Computed values

Calculations on elemental silicon (space group Fd-3m, No. 227) (fully relaxed (111)[11-2] shear deformation) with r2SCAN meta-GGA yield a volumetric strain at a shear strain of 21% of -1.5 %, a volumetric strain at a shear strain of 24.5% of -2.2 %, a volumetric strain at a shear strain of 28% of -2.9 %, a volumetric strain at a shear strain of 31.5% of -3.7 %, a volumetric strain at a shear strain of 35% of -4.7 % and a volumetric strain at a shear strain of 38.5% of -5.7 %. With r2SCAN meta-GGA, we obtain for gallium(III) nitride (space group P63mc, No. 186) (B4 phase, fixed isotropic pressure 8 GPa, tensile axis [2-1-10], all other stresses relaxed, hydrostatic state as the reference for stress and strain) a dilatation at 1% applied strain in tension of 0.4 %, a dilatation at 2.5% applied strain in tension of 1.1 %, a dilatation at 5% applied strain in tension of 2.1 %, a dilatation at 7.5% applied strain in tension of 2.9 %, a dilatation at 10% applied strain in tension of 3.6 % and a dilatation at 12.5% applied strain in tension of 4.2 %. With r2SCAN meta-GGA, we obtain for a periodically ordered alloy containing 1 Ga_Al per 6 Al lattice sites in aluminium nitride (space group P63mc, No. 186) (WZ structure, P31m Al5GaN6 cell, charge state q = 0, (10-10)[-12-10] shear loading, other σij = 0) a volumetric strain at a shear strain of 1.4% of 0.0 %, a volumetric strain at a shear strain of 3.5% of 0.0 %, a volumetric strain at a shear strain of 7% of -0.1 %, a volumetric strain at a shear strain of 10.5% of -0.3 %, a volumetric strain at a shear strain of 14% of -0.6 % and a volumetric strain at a shear strain of 17.5% of -1.1 %. Calculations on gallium(III) arsenide (space group F-43m, No. 216) (fully relaxed (111)[11-2] shear deformation) with r2SCAN meta-GGA yield a volumetric strain at a shear strain of 42% of -4.6 % and a volumetric strain at a shear strain of 45.5% of -5.5 %. Calculations on carbon (space group Fd-3m, No. 227) (fully relaxed (001)[110] shear deformation) with r2SCAN meta-GGA (remark: past the first instability in r2SCAN) yield a volumetric strain at a shear strain of 21% of 4.8 %, a volumetric strain at a shear strain of 21.5% of 5.1 %, a volumetric strain at a shear strain of 21.9% of 5.6 % and a volumetric strain at a shear strain of 22.3% of 5.9 %. With r2SCAN meta-GGA, we obtain for aluminium (space group Fm-3m, No. 225) (compressive loading in the [110] direction, uniaxial stress state) a change in volume when compressed to 0.8% strain of -0.3 %, a change in volume when compressed to 2% strain of -0.8 %, a change in volume when compressed to 4% strain of -1.6 %, a change in volume when compressed to 6% strain of -2.4 %, a change in volume when compressed to 8% strain of -3.3 % and a change in volume when compressed to 10% strain of -4.2 %.